Calculated properties

| Compound | Symmetry | System | Theory | Result |
|---|---|---|---|---|
| CoPdSn₂ | P3̄m1, trigonal | (101̄0) facet, 13.6 Å slab | BLYP | theoretical band gap 0.00 eV |
| Fe₃MnNi₂ | C2/m, monoclinic | (0 0 1) facet, 15.6 Å slab | r2SCAN | theoretical band gap 0.00 eV |
| Co₂Sn₃Y₃ | C2/m, monoclinic | (0 1 0) facet, 6.5 Å slab | HSE12s | theoretical band gap 0.00 eV |
| CoNi₂Si₅V | Imm2, orthorhombic | - | r²SCAN+rVV10 | density of states within about 0.2 eV of the Fermi level 0.315 states/eV per atom |